| formula | symmetry | functional | result | measured |
|---|---|---|---|---|
| F6HfPb | Cmme, no. 67 | r2SCAN shifted to the HSE06 gap + SOC | static index of refraction (electronic only) 1.69; electronic contribution to the dielectric constant 2.86; refractive index at 589 nm 1.71; optical anisotropy Δn in the long-wavelength limit 0.013; double refraction for 589 nm light 0.013; ν_d 49 | - |
| CaN6Sr3Tc2 | P-3m1, no. 164 | r2SCAN shifted to the HSE06 gap | static index of refraction (electronic only) 2.36; electronic contribution to the dielectric constant 5.58; refractive index at 589 nm 2.54; optical anisotropy Δn in the long-wavelength limit 0.202; double refraction for 589 nm light 0.195; direct absorption edge (α = 1 μm⁻¹) 2.42 eV | - |
| Rb2CuVCl6 | P-3m1 | r2SCAN+U+rVV10 shifted to the HSE06 gap | static index of refraction (electronic only) 1.90; electronic contribution to the dielectric constant 3.61; refractive index at 589 nm 1.67; optical anisotropy Δn in the long-wavelength limit 0.128; double refraction for 589 nm light 0.649; direct absorption edge (α = 1 μm⁻¹) 1.71 eV | - |
| CeInTe2 | R-3m, no. 166 | r2SCAN+rVV10 shifted to the HSE06 gap | static index of refraction (electronic only) 3.31; electronic contribution to the dielectric constant 10.9; refractive index at 589 nm 3.94; optical anisotropy Δn in the long-wavelength limit 0.073; double refraction for 589 nm light 0.180; direct absorption edge (α = 1 μm⁻¹) 0.92 eV | - |
| CsNaO4Os | I-4, no. 82 | r2SCAN shifted to the HSE06 gap | static index of refraction (electronic only) 1.75; electronic contribution to the dielectric constant 3.07; refractive index at 589 nm 1.83; optical anisotropy Δn in the long-wavelength limit 0.191; double refraction for 589 nm light 0.213; direct absorption edge (α = 1 μm⁻¹) 2.63 eV | - |
| Ti2TeSe6 | C2/m | r2SCAN+rVV10 shifted to the HSE06 gap | static index of refraction (electronic only) 4.32; electronic contribution to the dielectric constant 18.7; refractive index at 589 nm 3.18; optical anisotropy Δn in the long-wavelength limit 1.763; double refraction for 589 nm light 0.916; direct absorption edge (α = 1 μm⁻¹) 0.80 eV | - |
| MnN3Sr2 | Cmce, no. 64 | r2SCAN shifted to the HSE06 gap | static index of refraction (electronic only) 2.73; electronic contribution to the dielectric constant 7.46; refractive index at 589 nm 3.13; optical anisotropy Δn in the long-wavelength limit 0.118; double refraction for 589 nm light 0.824; direct absorption edge (α = 1 μm⁻¹) 1.68 eV | - |
| AsBO5Ra | P3_121, no. 152 | r2SCAN shifted to the HSE06 gap | static index of refraction (electronic only) 1.70; electronic contribution to the dielectric constant 2.91; refractive index at 589 nm 1.72; optical anisotropy Δn in the long-wavelength limit 0.020; double refraction for 589 nm light 0.020; ν_d 64 | - |
| Bi3Br4GdO4 | P4mm, no. 99 | r2SCAN+rVV10 shifted to the HSE06 gap | static index of refraction (electronic only) 2.36; electronic contribution to the dielectric constant 5.56; refractive index at 589 nm 2.46; optical anisotropy Δn in the long-wavelength limit 0.169; double refraction for 589 nm light 0.193; ν_d 18 | - |
| Ba4CaMn2MoO12 | R3m | r2SCAN+U shifted to the HSE06 gap | static index of refraction (electronic only) 2.13; electronic contribution to the dielectric constant 4.53; refractive index at 589 nm 2.21; optical anisotropy Δn in the long-wavelength limit 0.068; double refraction for 589 nm light 0.089; ν_d 19 | - |
| Ba3MoO6 | P2_1/c, no. 14 | r2SCAN shifted to the HSE06 gap | static index of refraction (electronic only) 2.12; electronic contribution to the dielectric constant 4.49; refractive index at 589 nm 2.20; optical anisotropy Δn in the long-wavelength limit 0.015; double refraction for 589 nm light 0.016; ν_d 18 | - |
| CsYPuI6 | P312 | r2SCAN+rVV10 shifted to the HSE06 gap | static index of refraction (electronic only) 2.01; electronic contribution to the dielectric constant 4.06; refractive index at 589 nm 2.33; optical anisotropy Δn in the long-wavelength limit 0.196; double refraction for 589 nm light 0.540; direct absorption edge (α = 1 μm⁻¹) 1.50 eV | - |
| RbY(SO4)2 | P-3 | r2SCAN shifted to the HSE06 gap | static index of refraction (electronic only) 1.55; electronic contribution to the dielectric constant 2.40; refractive index at 589 nm 1.56; optical anisotropy Δn in the long-wavelength limit 0.018; double refraction for 589 nm light 0.018; ν_d 72 | - |
| InO4P | C222_1, no. 20 | r2SCAN shifted to the HSE06 gap | static index of refraction (electronic only) 1.68; electronic contribution to the dielectric constant 2.82; refractive index at 589 nm 1.70; optical anisotropy Δn in the long-wavelength limit 0.053; double refraction for 589 nm light 0.055; ν_d 52 | InO4P (orthorhombic, Cmcm): refractive index = 1.608 (least principal value) |
| Ag2MnSe4Si | I-42m, no. 121 | r2SCAN+rVV10 shifted to the HSE06 gap | static index of refraction (electronic only) 2.57; electronic contribution to the dielectric constant 6.63; refractive index at 589 nm 2.87; optical anisotropy Δn in the long-wavelength limit 0.071; double refraction for 589 nm light 0.110; direct absorption edge (α = 1 μm⁻¹) 1.90 eV | - |
| La2S4Zn | P2_1/m, no. 11 | r2SCAN shifted to the HSE06 gap | static index of refraction (electronic only) 2.54; electronic contribution to the dielectric constant 6.44; refractive index at 589 nm 2.72; optical anisotropy Δn in the long-wavelength limit 0.156; double refraction for 589 nm light 0.153; direct absorption edge (α = 1 μm⁻¹) 2.87 eV | - |
| Rb5KF6 | C2/m | r2SCAN shifted to the HSE06 gap | static index of refraction (electronic only) 1.43; electronic contribution to the dielectric constant 2.04; refractive index at 589 nm 1.43; optical anisotropy Δn in the long-wavelength limit 0.000; double refraction for 589 nm light 0.000; ν_d 94 | - |
| Co5O8 | C2 | r2SCAN+U shifted to the HSE06 gap | static index of refraction (electronic only) 2.74; electronic contribution to the dielectric constant 7.50; refractive index at 589 nm 3.47; optical anisotropy Δn in the long-wavelength limit 0.166; double refraction for 589 nm light 0.610; direct absorption edge (α = 1 μm⁻¹) 2.11 eV | - |
| In2SiSeS2 | P-1 | r2SCAN+rVV10 shifted to the HSE06 gap | static index of refraction (electronic only) 2.94; electronic contribution to the dielectric constant 8.66; refractive index at 589 nm 3.72; optical anisotropy Δn in the long-wavelength limit 0.299; double refraction for 589 nm light 0.883; direct absorption edge (α = 1 μm⁻¹) 2.03 eV | - |
| C11H15N5O6 | P2_1, no. 4 | r2SCAN+rVV10 shifted to the HSE06 gap | static index of refraction (electronic only) 1.82; electronic contribution to the dielectric constant 3.29; refractive index at 589 nm 1.94; optical anisotropy Δn in the long-wavelength limit 0.422; double refraction for 589 nm light 0.658; direct absorption edge (α = 1 μm⁻¹) 2.85 eV | - |
| Cs2LiPuI6 | C2/m | r2SCAN+rVV10 shifted to the HSE06 gap | static index of refraction (electronic only) 1.85; electronic contribution to the dielectric constant 3.41; refractive index at 589 nm 1.89; optical anisotropy Δn in the long-wavelength limit 0.020; double refraction for 589 nm light 0.023; ν_d 29 | - |
| C9H8N2S5 | P-1 | r2SCAN+rVV10 shifted to the HSE06 gap | static index of refraction (electronic only) 2.01; electronic contribution to the dielectric constant 4.03; refractive index at 589 nm 2.15; optical anisotropy Δn in the long-wavelength limit 0.473; double refraction for 589 nm light 0.683; ν_d 7.1 | - |
| Ag10O13Si4 | P-1, no. 2 | r2SCAN shifted to the HSE06 gap | static index of refraction (electronic only) 2.07; electronic contribution to the dielectric constant 4.30; refractive index at 589 nm 2.21; optical anisotropy Δn in the long-wavelength limit 0.016; double refraction for 589 nm light 0.041; direct absorption edge (α = 1 μm⁻¹) 2.21 eV | - |
| RbLi2Ga2(BO3)3 | P2/c | r2SCAN shifted to the HSE06 gap | static index of refraction (electronic only) 1.61; electronic contribution to the dielectric constant 2.58; refractive index at 589 nm 1.62; optical anisotropy Δn in the long-wavelength limit 0.070; double refraction for 589 nm light 0.072; ν_d 68 | - |
| Na3O8PtRh3 | R-3m, no. 166 | r2SCAN shifted to the HSE06 gap | static index of refraction (electronic only) 2.30; electronic contribution to the dielectric constant 5.27; refractive index at 589 nm 2.40; optical anisotropy Δn in the long-wavelength limit 0.377; double refraction for 589 nm light 0.440; ν_d 15 | - |
| Br12NaV5 | P1, no. 1 | r2SCAN+U+rVV10 shifted to the HSE06 gap | static index of refraction (electronic only) 2.03; electronic contribution to the dielectric constant 4.11; refractive index at 589 nm 1.91; optical anisotropy Δn in the long-wavelength limit 0.144; double refraction for 589 nm light 0.092; direct absorption edge (α = 1 μm⁻¹) 1.40 eV | - |
| K4O7V2 | C2/m, no. 12 | r2SCAN shifted to the HSE06 gap | static index of refraction (electronic only) 1.75; electronic contribution to the dielectric constant 3.08; refractive index at 589 nm 1.79; optical anisotropy Δn in the long-wavelength limit 0.107; double refraction for 589 nm light 0.112; ν_d 29 | - |
| NbO6ScTa | P4_2nm, no. 102 | r2SCAN shifted to the HSE06 gap | static index of refraction (electronic only) 2.30; electronic contribution to the dielectric constant 5.30; refractive index at 589 nm 2.57; optical anisotropy Δn in the long-wavelength limit 0.176; double refraction for 589 nm light 0.364; direct absorption edge (α = 1 μm⁻¹) 1.70 eV | - |
| Na2O6Sc2Tc | C2/m, no. 12 | r2SCAN shifted to the HSE06 gap | static index of refraction (electronic only) 1.93; electronic contribution to the dielectric constant 3.74; refractive index at 589 nm 1.98; optical anisotropy Δn in the long-wavelength limit 0.187; double refraction for 589 nm light 0.204; ν_d 31 | - |
| C14H9CuN6S | P-1, no. 2 | r2SCAN+rVV10 shifted to the HSE06 gap | static index of refraction (electronic only) 1.97; electronic contribution to the dielectric constant 3.90; refractive index at 589 nm 2.14; optical anisotropy Δn in the long-wavelength limit 0.574; double refraction for 589 nm light 0.719; direct absorption edge (α = 1 μm⁻¹) 2.06 eV | - |
| Li2S4SrTi | I-42m, no. 121 | r2SCAN shifted to the HSE06 gap | static index of refraction (electronic only) 2.26; electronic contribution to the dielectric constant 5.13; refractive index at 589 nm 2.41; optical anisotropy Δn in the long-wavelength limit 0.013; double refraction for 589 nm light 0.009; ν_d 11 | - |
| ordered Mg0.75Hg0.25Se | Pmn2_1, no. 31 | r2SCAN+rVV10 shifted to the HSE06 gap | static index of refraction (electronic only) 2.28; electronic contribution to the dielectric constant 5.21; refractive index at 589 nm 2.45; optical anisotropy Δn in the long-wavelength limit 0.020; double refraction for 589 nm light 0.036; direct absorption edge (α = 1 μm⁻¹) 2.61 eV | - |